First-principles data

At the RPBE//rev-vdW-DF2 level, the reaction Rh(acac)(cod)* → Rh(acac)* + cod* on Rh(111) precovered with 11.4 Al per nm² (1.57 nm² cell, acac: acetylacetonate, cod: 1,5-cyclooctadiene) (remark: a bond is so stretched that an adsorbate may be little more than its pieces; the layer has a lower arrangement that the search missed; the barrier may be far too high, as the path may not begin at the reactant's lowest pose; the saddle has no imaginary mode on a rigid slab; the surface itself rearranges; the search may have missed a lower arrangement of the layer) shows an activation barrier relative to the adsorbed reactant of 0.75 eV. At the RPBE//rev-vdW-DF2 level, the reaction Ir(cod)(Cp)* → Ir(cyclo[CCH2CH2CHCHCH2CH2CH])(Cp)* + H* on Ir(211) precovered with 7.7 CO per nm² (1.82 nm² cell, cod: 1,5-cyclooctadiene) (remark: the reactant is unbound in this method, so this means little) shows an activation barrier relative to the adsorbed reactant of 1.49 eV. According to optB88-vdW//rev-vdW-DF2, the reaction Co(Me-amd)2* → Co(Me-amd)* + Me-amd* on Si-terminated CoSi2(111) precovered with 8.1 H per nm² (1.49 nm² cell, Me-amd: N,N'-dimethylacetamidinate) (remark: the same calculation in rev-vdW-DF2 missed its lab check on clean surfaces' barriers; it may split as it lands; the layer has a lower arrangement that the search missed; the saddle has no imaginary mode on a rigid slab) has an activation barrier relative to the adsorbed reactant of 0.57 eV. At the r2SCAN+rVV10//rev-vdW-DF2 level, the surface reaction HCOOH_ads → HCOO_ads + H_ads on Mo(321) with 2.7 × 10¹⁴ cm⁻² of preadsorbed CH2CHCH2 (1.11 nm² of surface per periodic cell) (remark: the same calculation in rev-vdW-DF2 missed its lab check on clean surfaces' barriers) shows an activation barrier relative to the adsorbed reactant of 0.29 eV, an activation energy of the reverse reaction from the separately adsorbed products of 1.62 eV and a ΔETS relative to the clean surface (gas-phase reference for both) of -0.16 eV. At the r2SCAN+rVV10//rev-vdW-DF2 level, Al(CH3)2Cl* → Al(CH3)Cl* + CH3* on Al/Ni-terminated NiAl(110) with 22.4 Ni/nm² preadsorbed (0.94 nm² of surface per periodic cell) (remark: the same calculation in rev-vdW-DF2 missed its lab check on clean surfaces' barriers; the surface itself rearranges; may include the slab's own magnetism; the program warned about an electronic state; the layer rearranges into a higher form than its reference, and a lower one may exist) shows an activation barrier relative to the adsorbed reactant of 0.11 eV. At the optB88-vdW//rev-vdW-DF2 level, the reaction HfHCpCl2* → HfHCl2* + (Cp)* on Hf/N-terminated HfN(100) (remark: the same calculation in rev-vdW-DF2 missed its lab check; DFT didn't follow the whole path) shows an activation barrier relative to the adsorbed reactant of 1.39 eV. At the rev-vdW-DF2 level, the reaction HCOOH* → HCO* + OH* on Ru(0001) precovered with 2.9 tmm per nm² (1.02 nm² cell, tmm: trimethylenemethane) (remark: this method missed its lab check on clean surfaces' barriers) shows an activation barrier relative to the adsorbed reactant of 0.22 eV and a ΔETS relative to the clean surface (gas-phase reference for both) of 0.28 eV. According to r2SCAN+rVV10//rev-vdW-DF2, the elementary step *SiCl2I2 → *SiClI2 + *Cl on the Ni/Si-terminated (010) facet of NiSi in the cell setting with b < a < c (remark: the same calculation in rev-vdW-DF2 missed its lab check; the path may rise further; only an estimate, as no saddle converged) has an activation barrier relative to the adsorbed reactant of 0.20 eV and an ETS relative to the gas-phase reactant of -0.71 eV. At the r2SCAN+rVV10//rev-vdW-DF2 level, the reaction CH3C* → CH3* + C* on Al/Cu-terminated η2-CuAl(001) (axes b < c < a) (remark: the same calculation in rev-vdW-DF2 missed its lab check) shows an activation barrier relative to the adsorbed reactant of 2.02 eV. At the rev-vdW-DF2 level, cyclo[CH(SiH2)CHCHCHCH]* → cyclo[CH(SiH)CHCHCHCH]* + H* on the Mo/Si-terminated tetragonal MoSi2(110) surface (remark: this method missed its lab check) shows an activation barrier relative to the adsorbed reactant of 0.26 eV. At the optB88-vdW//rev-vdW-DF2 level, the reaction Al(N(CH3)2)2(Cp)* → Al(N(CH3)2)(Cp)* + N(CH3)2* on Al-terminated D023-ZrAl3(110) (remark: the same calculation in rev-vdW-DF2 missed its lab check) shows an activation barrier relative to the adsorbed reactant of 0.48 eV and an ETS relative to the gas-phase reactant of -2.59 eV. At the RPBE//rev-vdW-DF2 level, AlH3(N(CH3)3)(a) → AlH2(N(CH3)3)(a) + H(a) on RuAl (110) with Al/Ru termination (remark: it probably has a faster way to split) shows an activation barrier relative to the adsorbed reactant of 0.08 eV and an ETS relative to the gas-phase reactant of -2.66 eV.